Computed values

| crystal | case | functional | remark | E_def,surf [eV] | deformation energy of the adsorbate [eV] | interaction energy between the distorted adsorbate and distorted surface [eV] | change in nonlocal dispersion energy on adsorption [eV] |
|---|---|---|---|---|---|---|---|
| HfCp(NMe2)3 adsorbed on α-quartz SiO2(0001) with 9.7 geminal silanols per nm² | non-dissociative adsorption, θ = 0.70 nm⁻² | r2SCAN+rVV10 | at best metastable, as a reacted form is lower in r2SCAN+rVV10 | 0.26 | 0.14 | -1.24 | -0.60 |
| acetylacetone (enol) adsorbed on Si(100)-(2×1), with one OH and one H on each dimer, and every OH on the same side of the row | non-dissociative adsorption, θ = 0.85 nm⁻² | r2SCAN+rVV10 | at best metastable, as a reacted form is lower in r2SCAN+rVV10 | 0.09 | 0.04 | -0.81 | -0.28 |